Simulation summary

ωB97M-V/SMD//B3LYP-D4 run on germanium–hydrogen bond cleavage in Ge(OH)3-H by HF under aqueous conditions, 3 further explicit waters, etchant at 1 mol/L, an alternative to the lowest path found, associative path (remark: this method missed its lab check; ωB97M-V's barriers for Ge and SiGe are far above those from measured etch rates) finished: overall free-energy barrier ΔG‡ (25 °C, largest climb from the reactants or any earlier minimum) = 128.1 kJ/mol
LC-ωPBE-D3(BJ)/SMD//B3LYP-D4 run on aqueous oxidation of the Si-Si bond of Si(BH3⁻)(SiH3)(OH)-SiH3 (a cluster model of silicon with boron) by HO2⁻, 3 further explicit waters, etchant at 1 mol/L, an alternative to the lowest path found, one-step oxidation (remark: this method missed its lab check; continuum solvation is poor at so high a charge) finished: overall free-energy barrier ΔG‡ (25 °C, largest climb from the reactants or any earlier minimum) = 91.9 kJ/mol
ωB97M-V/C-PCM//B3LYP-D4 run on cleavage of the Zn–O bond of the Zn(OH)(H2O)2–OZn(OH)(H2O)2 cluster by H3PO4 in aqueous solution (model of In, Ga, Zn or Sn oxide, e.g. IGZO or ITO), 3 further explicit waters, etchant at 1 mol/L, a path on which the metal first binds the new group (remark: this method missed its lab check; the metal has fewer neighbors than in many solids, so may react far more easily than its film; the metal may hold too few waters; ωB97M-V's barriers on metals are below measured ones; forms with a further bridge, which can be much lower, were left out) finished: overall free-energy barrier ΔG‡ (25 °C, largest climb from the reactants or any earlier minimum) = 38.7 kJ/mol, log10 of the reaction rate per bond in 1/s from the Eyring equation at 25 °C with 1 M etchant = 6.0
PBE0-D3(BJ)/SMD//B3LYP-D4 run on wet chemical oxidation of the Si-Si bond of SiH2(OH)-SiH2SiH3 (Si cluster model) with aqueous H2O2, 3 further explicit waters, etchant at 1 mol/L, multistep oxidation (remark: this method missed its lab check) finished: overall free-energy barrier ΔG‡ (25 °C, largest climb from the reactants or any earlier minimum) = 91.5 kJ/mol, log10 of the reaction rate per bond in 1/s from the Eyring equation at 25 °C with 1 M etchant = -3.2
PBE0-D3(BJ)/SMD//B3LYP-D4 run on aqueous-phase Si-Si bond-breaking reaction of HF with SiH2(OH)-Si(SiH3)(GeH3)2 (a model compound for SiGe), 3 further explicit waters, etchant at 1 mol/L, associative path (remark: this method missed its lab check) finished: overall free-energy barrier ΔG‡ (25 °C, largest climb from the reactants or any earlier minimum) = 66.6 kJ/mol, log10 of the reaction rate per bond in 1/s from the Eyring equation at 25 °C with 1 M etchant = 1.1
PBE0-D3(BJ)/SMD//B3LYP-D4 run on water-induced splitting of the Si–N linkage of Si(NH2)2F-NHSiH3 (a molecular model of silicon nitride) in aqueous media, 1 further explicit water, in pure water, associative path (remark: this method missed its lab check; ωB97M-V's Si-N barriers are far below those from measured etch rates) finished: overall free-energy barrier ΔG‡ (25 °C, largest climb from the reactants or any earlier minimum) = 64.8 kJ/mol, log10 of the Eyring rate constant per bond (s⁻¹) in pure water at 25 °C = 1.4
ωB97M-V/SMD//B3LYP-D4 run on the aqueous oxidation of the Si-H bond of Si(OSiH3)(SiH3)(OH)-H (a cluster model of silicon with oxygen) by HO2⁻, 3 further explicit waters, etchant at 1 mol/L, multistep oxidation (remark: this method missed its lab check; probably too high, as this functional overestimates saddles with a long O-O bond) finished: overall free-energy barrier ΔG‡ (25 °C, largest climb from the reactants or any earlier minimum) = 59.2 kJ/mol, log10 of the reaction rate per bond in 1/s from the Eyring equation at 25 °C with 1 M etchant = 2.4, log k2 (Eyring, per bond, k2 in M⁻¹ s⁻¹, 25 °C, infinite dilution) = 5.3
LC-ωPBE-D3(BJ)/SMD//B3LYP-D4 run on Si-O cleavage by aqueous HF/CH3COOH in a SiF3-OSiH3 cluster representing SiO2, 3 further explicit waters, etchant at 1 mol/L, its parts already together, associative path (remark: this method missed its lab check) finished: overall free-energy barrier ΔG‡ (25 °C, largest climb from the reactants or any earlier minimum) = 30.2 kJ/mol, log₁₀(k_TST/s⁻¹) per bond (25 °C, [preassociated etchant] = 1 M) = 7.5
ωB97M-V/SMD//B3LYP-D4 run on oxidation of SiH(GeH3)(SiH3)–GeH3 (SiGe model cluster) at the Si–Ge bond by CH3COOOH(aq), 3 further explicit waters, etchant at 1 mol/L, one-step oxidation (remark: this method missed its lab check; ωB97M-V's barriers for Ge and SiGe are far above those from measured etch rates) finished: overall free-energy barrier ΔG‡ (25 °C, largest climb from the reactants or any earlier minimum) = 121.9 kJ/mol, log10 of the reaction rate per bond in 1/s from the Eyring equation at 25 °C with 1 M etchant = -8.6, log k2 (Eyring, per bond, k2 in M⁻¹ s⁻¹, 25 °C, infinite dilution) = -8.6
LC-ωPBE-D3(BJ)/SMD//B3LYP-D4 run on F⁻ attack on a SiH(SiH3)2-GeH3 cluster representing SiGe with Si–Ge bond rupture in aqueous medium, 3 further explicit waters, etchant at 1 mol/L, associative path (remark: this method missed its lab check; ωB97M-V's barriers for Ge and SiGe are far above those from measured etch rates) finished: overall free-energy barrier ΔG‡ (25 °C, largest climb from the reactants or any earlier minimum) = 120.8 kJ/mol, log10 of the reaction rate per bond in 1/s from the Eyring equation at 25 °C with 1 M etchant = -8.4
ωB97M-V/C-PCM//B3LYP-D4 run on Si–Si bond cleavage by water in the presence of aqueous ethylenediamine in the Si model cluster Si(OH)3-SiH3, 3 further explicit waters, etchant at 1 mol/L, an alternative to the lowest path found, associative path (remark: this method missed its lab check) finished: overall free-energy barrier ΔG‡ (25 °C, largest climb from the reactants or any earlier minimum) = 44.6 kJ/mol
ωB97M-V/C-PCM//B3LYP-D4 run on silicon nitride wet-etch step in which water, aided by H2SO4, cleaves the Si-N bond of the model cluster Si(OH)3-NHSiH3 in aqueous solution, 3 further explicit waters, etchant at 1 mol/L, its parts already together, an alternative to the lowest path found, associative path (remark: this method missed its lab check; ωB97M-V's Si-N barriers are far below those from measured etch rates) finished: overall free-energy barrier ΔG‡ (25 °C, largest climb from the reactants or any earlier minimum) = 28.9 kJ/mol
LC-ωPBE-D3(BJ)/SMD//B3LYP-D4 run on H2SO4 attack on a Ga(OH)2(H2O)-OGa(OH)2(H2O) cluster representing Ga2O3 with Ga–O bond rupture in aqueous medium, 3 further explicit waters, etchant at 1 mol/L, its parts already together, a path on which the metal first binds the new group (remark: this method missed its lab check; the metal has fewer neighbors than in many solids, so may react far more easily than its film; the metal may hold too few waters; ωB97M-V's barriers on metals are below measured ones; forms with a further bridge, which can be much lower, were left out) finished: overall free-energy barrier ΔG‡ (25 °C, largest climb from the reactants or any earlier minimum) = 57.8 kJ/mol, log₁₀(k_TST/s⁻¹) per bond (25 °C, [preassociated etchant] = 1 M) = 2.7
r²SCAN-D4/SMD//B3LYP-D4 run on aqueous oxidation of the Si-H bond of Si(NH2)3-H (a cluster model of hydrogen-rich nitride or polysilazane) by H2O2, 3 further explicit waters, etchant at 1 mol/L, multistep oxidation (remark: this method missed its lab check; probably overstates the barrier, as another protonated group would leave first) finished: overall free-energy barrier ΔG‡ (25 °C, largest climb from the reactants or any earlier minimum) = 58.8 kJ/mol, log10 of the reaction rate per bond in 1/s from the Eyring equation at 25 °C with 1 M etchant = 2.5
PBE0-D3(BJ)/SMD//B3LYP-D4 run on HF attack on a GeCl2(OH)-OGeH3 cluster representing GeO2 with Ge–O bond rupture in aqueous medium, 3 further explicit waters, etchant at 1 mol/L, associative path (remark: this method missed its lab check; the vibrations don't confirm a saddle) finished: overall free-energy barrier ΔG‡ (25 °C, largest climb from the reactants or any earlier minimum) = 41.6 kJ/mol, log10 of the reaction rate per bond in 1/s from the Eyring equation at 25 °C with 1 M etchant = 5.5
LC-ωPBE-D3(BJ)/SMD//B3LYP-D4 run on cleavage of the Zn–O bond of the Zn(OH)(H2O)2–OSn(OH)3 cluster by HCl in aqueous solution (model of In, Ga, Zn or Sn oxide, e.g. IGZO or ITO), 3 further explicit waters, etchant at 1 mol/L, its parts already together, a path on which the metal first binds the new group (remark: this method missed its lab check; the metal has fewer neighbors than in many solids, so may react far more easily than its film; the metal may hold too few waters; ωB97M-V's barriers on metals are below measured ones; forms with a further bridge, which can be much lower, were left out) finished: overall free-energy barrier ΔG‡ (25 °C, largest climb from the reactants or any earlier minimum) = 24.7 kJ/mol, log₁₀(k_TST/s⁻¹) per bond (25 °C, [preassociated etchant] = 1 M) = 8.5
ωB97M-V/SMD//B3LYP-D4 run on the aqueous cleavage of the Si-O bond of Si(OSiH3)2(OCH3)-OSiH3 (a cluster model of SiO2) by acid hydrolysis with H3O⁺, 3 further explicit waters, etchant at 1 mol/L, associative path (remark: this method missed its lab check; probably too high, as the hydronium must stay beside the bond) finished: overall free-energy barrier ΔG‡ (25 °C, largest climb from the reactants or any earlier minimum) = 88.7 kJ/mol, log10 of the reaction rate per bond in 1/s from the Eyring equation at 25 °C with 1 M etchant = -2.7, log k2 (Eyring, per bond, k2 in M⁻¹ s⁻¹, 25 °C, infinite dilution) = -2.7
r²SCAN-D4/SMD//B3LYP-D4 run on F⁻ attack on a TaO(OH)2-OTaO(OH)2 cluster representing Ta2O5 with Ta–O bond rupture in aqueous medium, 3 further explicit waters, etchant at 1 mol/L, a path on which the metal first binds the new group (remark: this method missed its lab check; the metal has fewer neighbors than in many solids, so may react far more easily than its film; the metal may hold too few waters; ωB97M-V's barriers on metals are below measured ones; forms with a further bridge, which can be much lower, were left out) finished: overall free-energy barrier ΔG‡ (25 °C, largest climb from the reactants or any earlier minimum) = 58.7 kJ/mol, log10 of the reaction rate per bond in 1/s from the Eyring equation at 25 °C with 1 M etchant = 2.5
LC-ωPBE-D3(BJ)/SMD//B3LYP-D4 run on the aqueous cleavage of the Si-O bond of Si(OH)2F-OSiH3 (a cluster model of SiO2) by HO2⁻ (keeping its O-O bond), 3 further explicit waters, etchant at 1 mol/L, associative path (remark: this method missed its lab check) finished: overall free-energy barrier ΔG‡ (25 °C, largest climb from the reactants or any earlier minimum) = 68.6 kJ/mol, log10 of the reaction rate per bond in 1/s from the Eyring equation at 25 °C with 1 M etchant = 0.8
r²SCAN-D4/SMD//B3LYP-D4 run on aqueous cleavage of the Si-Si bond of SiH(OSiH3)2-SiH3 (a cluster model of silicon's native oxide) by HF, 3 further explicit waters, etchant at 1 mol/L, associative path (remark: this method missed its lab check) finished: overall free-energy barrier ΔG‡ (25 °C, largest climb from the reactants or any earlier minimum) = 83.9 kJ/mol, log10 of the reaction rate per bond in 1/s from the Eyring equation at 25 °C with 1 M etchant = -1.9
LC-ωPBE-D3(BJ)/SMD//B3LYP-D4 run on the aqueous cleavage of the Si-N bond of Si(NHSiH3)2(NH2)-NHSiH3 (a cluster model of silicon nitride) by HF with H3O⁺, 3 further explicit waters, etchant at 1 mol/L, its parts already together, associative path (remark: this method missed its lab check; probably overstates the barrier, as another protonated group would leave first; ωB97M-V's Si-N barriers are far below those from measured etch rates) finished: overall free-energy barrier ΔG‡ (25 °C, largest climb from the reactants or any earlier minimum) = 34.6 kJ/mol, log₁₀(k_TST/s⁻¹) per bond (25 °C, [preassociated etchant] = 1 M) = 6.7
LC-ωPBE-D3(BJ)/SMD//B3LYP-D4 run on the aqueous cleavage of the Si-O bond of Si(OH)3-OCH3 (a cluster model of deposited SiO2) by acid hydrolysis with H3O⁺, 3 further explicit waters, etchant at 1 mol/L, associative path (remark: this method missed its lab check; probably too high, as the hydronium must stay beside the bond) finished: overall free-energy barrier ΔG‡ (25 °C, largest climb from the reactants or any earlier minimum) = 69.9 kJ/mol, log10 of the reaction rate per bond in 1/s from the Eyring equation at 25 °C with 1 M etchant = 0.5
LC-ωPBE-D3(BJ)/SMD//B3LYP-D4 run on rupture of the silicon–oxygen bond of the low-k organosilicate model compound Si(CH3)(OH)2-OSi(OH)3 by H3PO4 in an aqueous medium, 3 further explicit waters, etchant at 1 mol/L, associative path (remark: this method missed its lab check) finished: overall free-energy barrier ΔG‡ (25 °C, largest climb from the reactants or any earlier minimum) = 84.0 kJ/mol, log10 of the reaction rate per bond in 1/s from the Eyring equation at 25 °C with 1 M etchant = -1.9
ωB97M-V/SMD//B3LYP-D4 run on H2SO4-assisted Si-O hydrolysis step in aqueous etching of SiO2 (modeled by the Si(OH)2F-OSi(OH)3 cluster), 3 further explicit waters, etchant at 1 mol/L, its parts already together, associative path (remark: this method missed its lab check) finished: overall free-energy barrier ΔG‡ (25 °C, largest climb from the reactants or any earlier minimum) = 63.2 kJ/mol, log₁₀(k_TST/s⁻¹) per bond (25 °C, [preassociated etchant] = 1 M) = 1.7
ωB97M-V/C-PCM//B3LYP-D4 run on oxidative attack of aqueous HO2⁻ on the Ge–Si bond of the GeH2(SiH3)–SiH3 cluster model of SiGe, 3 further explicit waters, etchant at 1 mol/L, multistep oxidation (remark: this method missed its lab check; ωB97M-V's barriers for Ge and SiGe are far above those from measured etch rates) finished: overall free-energy barrier ΔG‡ (25 °C, largest climb from the reactants or any earlier minimum) = 37.3 kJ/mol, log10 of the reaction rate per bond in 1/s from the Eyring equation at 25 °C with 1 M etchant = 6.3
LC-ωPBE-D3(BJ)/SMD//B3LYP-D4 run on aqueous cleavage of the Si-H bond of Si(OSiH3)3-H (a cluster model of silicon's native oxide) by OH⁻ with N(CH3)4⁺, 3 further explicit waters, etchant at 1 mol/L, its parts already together, associative path (remark: this method missed its lab check) finished: overall free-energy barrier ΔG‡ (25 °C, largest climb from the reactants or any earlier minimum) = 49.1 kJ/mol, log₁₀(k_TST/s⁻¹) per bond (25 °C, [preassociated etchant] = 1 M) = 4.2
r²SCAN-D4/SMD//B3LYP-D4 run on the aqueous cleavage of the Si-H bond of Si(OH)F2-H by HF, 3 further explicit waters, etchant at 1 mol/L, associative path (remark: this method missed its lab check) finished: overall free-energy barrier ΔG‡ (25 °C, largest climb from the reactants or any earlier minimum) = 42.4 kJ/mol, log10 of the reaction rate per bond in 1/s from the Eyring equation at 25 °C with 1 M etchant = 5.4
r²SCAN-D4/SMD//B3LYP-D4 run on aqueous cleavage of the In-N bond of [In(OH)3-NH2]⁻ (a cluster model of InN in an alkali) by H2O2 (keeping its O-O bond), 3 further explicit waters, etchant at 1 mol/L, a path on which the metal first binds the new group (remark: this method missed its lab check; the metal has fewer neighbors than in many solids, so may react far more easily than its film; the metal may hold too few waters; ωB97M-V's barriers on metals are below measured ones) finished: overall free-energy barrier ΔG‡ (25 °C, largest climb from the reactants or any earlier minimum) = 36.2 kJ/mol, log10 of the reaction rate per bond in 1/s from the Eyring equation at 25 °C with 1 M etchant = 6.5
LC-ωPBE-D3(BJ)/SMD//B3LYP-D4 run on aqueous cleavage of the Si-H bond of Si(BH3⁻)(SiH3)(OH)-H (a cluster model of silicon with boron) by water, 3 further explicit waters, in pure water, an alternative to the lowest path found, dissociative path (remark: this method missed its lab check; rough, as a constrained structure stands in for a saddle) finished: overall free-energy barrier ΔG‡ (25 °C, largest climb from the reactants or any earlier minimum) = 155.7 kJ/mol
r²SCAN-D4/SMD//B3LYP-D4 run on silicon nitride wet-etch step in which aqueous HF with acetic acid breaks the Si-N bond of the model cluster Si(NH2)3-NHSiH3, 3 further explicit waters, etchant at 1 mol/L, its parts already together, associative path (remark: this method missed its lab check; probably overstates the barrier, as another protonated group would leave first; ωB97M-V's Si-N barriers are far below those from measured etch rates) finished: overall free-energy barrier ΔG‡ (25 °C, largest climb from the reactants or any earlier minimum) = 31.3 kJ/mol, log₁₀(k_TST/s⁻¹) per bond (25 °C, [preassociated etchant] = 1 M) = 7.3
LC-ωPBE-D3(BJ)/SMD//B3LYP-D4 run on reaction of Si(OH)3-OPO(OH)2 (phosphosilicate glass model cluster) with H3PO4 in water to break the Si–O bond, 3 further explicit waters, etchant at 1 mol/L, an alternative to the lowest path found, associative path (remark: this method missed its lab check) finished: overall free-energy barrier ΔG‡ (25 °C, largest climb from the reactants or any earlier minimum) = 37.4 kJ/mol
PBE0-D3(BJ)/SMD//B3LYP-D4 run on Si–H oxidation reaction of SiHF2-H with the HO2⁻ ion in aqueous solution, 3 further explicit waters, etchant at 1 mol/L, multistep oxidation (remark: this method missed its lab check) finished: overall free-energy barrier ΔG‡ (25 °C, largest climb from the reactants or any earlier minimum) = 80.2 kJ/mol, log10 of the reaction rate per bond in 1/s from the Eyring equation at 25 °C with 1 M etchant = -1.3